Calculated properties

According to r²SCAN+rVV10, a freestanding (110)-oriented HfO2 thin film 8 cation layers thick, cut from the ferroelectric orthorhombic Pca2_1 phase (polar axis [001], NH3-covered surfaces (3 NH3/36 Å² each)) (remark: not checked against measurements) has a mean cation Bader charge in cation layer 1 (counted from the surface, mean of both faces) of 2.62 e, a mean cation Bader charge in cation layer 2 (counted from the surface, mean of both faces) of 2.65 e, a mean cation Bader charge in cation layer 3 (counted from the surface, mean of both faces) of 2.66 e and a mean cation Bader charge in cation layer 4 (counted from the surface, mean of both faces) of 2.66 e.
According to GGA-PBEsol, ScRh3Si7 (R-3c) (at the r2SCAN equilibrium geometry) has a ballistic conductance per area (across the (0001) plane) of 0.0869 ×10¹⁵ S/m², a ballistic conductance per area (across the (10-10) plane) of 0.148 ×10¹⁵ S/m², a ballistic conductance per area (across the (11-20) plane) of 0.146 ×10¹⁵ S/m² and a ballistic conductance per area (across the (10-11) plane) of 0.145 ×10¹⁵ S/m².
At the B2GP-PLYP-D3(BJ)//ωB97X-D3(BJ) level, the gas-phase dissociative electron attachment e⁻ + VO(OiPr) → V(OiPr)⁻ + O (remark: not checked against measurements) shows a thermochemical threshold energy at 0 K of 5.97 eV.
At the r²SCAN on r²SCAN+rVV10 geometries level, a proton forming a bond with one N atom in the 180° (10-10) domain wall of wurtzite-structured AlN (zigzag IDB*, defect charge +1 e, 1 defect/185 Å² of domain wall, wall constrained to stay flat while moving) (remark: not checked against measurements; the path didn't fully converge; uncorrected for its images' field, which can attract the wall) shows a barrier for the wall to step through the defect (easier direction) of 5.042 eV, a barrier for the wall to step through the defect (harder direction) of 5.788 eV, a highest overall climb for the wall to pass the defect (easier direction) of 6.549 eV and a highest overall climb for the wall to pass the defect (harder direction) of 6.656 eV.
According to transition-state theory on r²SCAN-D4//PBE0-D3(BJ), the gas-phase reaction Zr(iPr)(OMe)3 → ZrH(OMe)3 + propene (remark: not checked against measurements) has a log10 of the high-pressure rate constant in s⁻¹ (200 °C) of -1.4, a log10 of the high-pressure rate constant in s⁻¹ (300 °C) of 1.1 and a log10 of the high-pressure rate constant in s⁻¹ (400 °C) of 2.8.
At the dielectric-dependent range-separated hybrid r²SCAN level, a pair of adjacent Se vacancies in the same plane of a freestanding puckered GeSe monolayer (remark: a charge is only barely stable; such values missed their lab check) shows a transition level above valence band (+2/+1) of 0.01 eV, a transition level below conduction band (+2/+1) of 2.65 eV and a transition level relative to the vacuum level (+2/+1) of -5.51 eV.
According to r²SCAN, Cl substituting for Cu at the coincidence interface of Al-terminated θ-CuAl2(001) with TiN(001) (substituting for Cu 1.3 Å from the interface plane, one solute atom per 0.72 nm², matched at 1:4 surface cells, rotated by 0°, TiN strained by 0.3% and 0.3%) (remark: not checked against measurements; an idealized interface, with no sites tried inside the TiN; the solute relaxes over 1 Å off that site) has a segregation energy from a substitutional site in bulk CuAl2 (negative if bound) of -1.04 eV.
According to transition-state theory on r²SCAN+rVV10, (benzene)(1,3-cyclohexadiene)ruthenium adsorbed on Si(100)-(2×1), with one H on each dimer atom (1.18 nm² cell, gas at 10 Pa) (remark: not checked against measurements) has a log10 of the equilibrium fractional coverage by the intact molecule, ignoring reactions (250 °C) of -8.6.
At the GGA-PBEsol level, the 180° domain wall on (10-10) in wurtzite BeO (the zigzag inversion boundary IDB*, at -4% biaxial strain across the polar axis) (remark: not checked against measurements) shows a wall energy of 266.1 mJ/m², a barrier for the whole wall to move one step of 656.5 mJ/m² and a change in polarization across the wall of 275.1 μC/cm².
At the r²SCAN level, the Σ3 (111) symmetric tilt grain boundary about the [1-10] axis in CsCl-type RuAl, with an interstitial C (solute concentration per unit boundary area: 3.24 nm⁻²) (remark: the solute's site lies off the boundary plane) shows a shortest C-Al distance of 1.98 Å, a shortest C-Ru distance of 1.98 Å, a Bader charge of the C solute of -1.55 e and an expansion normal to the boundary, relative to the clean one of 0.19 Å.
According to LAK + Boltzmann transport with a constant relaxation time, Li2Ni12P7 (P-6) (at the r2SCAN equilibrium geometry) (remark: the same calculation in r2SCAN missed its lab check on Hall coefficients for a constant mean free path; a component's sign depends on the scattering that is assumed; so anisotropic that a polycrystal's value can lie far from the mean) has an ordinary weak-field Hall coefficient at 295 K (negative if electron-like) (field along a) of 6.35 ×10⁻¹⁰ m³/C, an ordinary weak-field Hall coefficient at 295 K (negative if electron-like) (field along c) of -2.12 ×10⁻¹⁰ m³/C and an ordinary weak-field Hall coefficient at 295 K (negative if electron-like) (averaged over directions) of 3.53 ×10⁻¹⁰ m³/C.
At the HSE06 on r²SCAN geometries level, an O atom (bonded to 1 In and 3 Zn; 3.79 Å from the defect) at an O vacancy (charge +2; the missing O was bonded to 1 In and 3 Zn; nearest metals In at 2.3 Å, Zn at 2.4 Å, Zn at 2.5 Å, Zn at 2.7 Å and Zn at 3.3 Å) in amorphous InZnO_x (In/Zn = 1/2) (remark: such values missed their lab check; a learned potential made the glass) shows a quadrupole coupling C_Q of ¹⁷O of 2.39 MHz.